Computed values

formula & space group & system & method & result \\
\hline
ZnThN2 & R-3m, rhombohedral & temperature: 300 & r2SCAN & Γ_4ph/Γ_total of heat-carrying phonons at 300 K (r2SCAN, BTE) 8 %; Λ at κ_cum/κL = 0.5 (r2SCAN phonon BTE, 300 K) 153.7 nm \\
Li2AgBiSe3 & R3m, rhombohedral & - & HSE06 & theoretical minimum direct energy gap 1.02 eV \\
RbCeNi2As2 & P-3m1, trigonal & - & r2SCAN & formation energy per atom -0.7 eV/atom \\
CaGaBr3 & R3c, rhombohedral & - & optB86b-vdW & crystallographic density Dx 3.55 g/cm3 \\